## C11b AlCr₂, under uniaxial strain of +2% in the [100] direction
PBEsol results
lowest optical phonon at the zone centre (negative if imaginary): 214.6 cm⁻¹

## hexagonal V-Pd-Ga compound VPdGa [P-62m]
MACE-MPA-0 (machine-learned potential) results
lowest optical phonon at the zone centre (negative if imaginary): 51.23 cm⁻¹

## orthorhombic tungsten zinc cadmium germanide W₃Zn₂CdGe₆ [Fmmm]
r²SCAN results
formation energy: 0.54 eV/atom

## CsYO2 [R-3m]
HSE06 results
calculated smallest direct gap: 4.167 eV

## orthorhombic Cu-Ir compound CuIr₃ [Cmmm]
MS1 results
density of states within about 0.4 eV of the Fermi level: 1.302 states/eV per atom

## orthorhombic cesium vanadium sulfide CsVS₃ [C222₁]
r²SCAN results
volume: 26.4 Å³/atom

## CrB-type YSi, +1.5% isotropic strain within the (100) plane
HSE06 results
density of states within about 0.2 eV of the Fermi level: 0.428 states/eV per atom
mean Fermi velocity: 5.533 10⁵ m/s
energy relative to the unstrained cell: 5.724 meV/atom
mean in-plane stress, positive in tension: 2.724 GPa

## monoclinic SrAsH [P2₁/m], +1.6% isotropic strain within the (010) plane
LAK results
energy relative to the unstrained cell: 2.385 meV/atom
mean in-plane stress, positive in tension: 1.019 GPa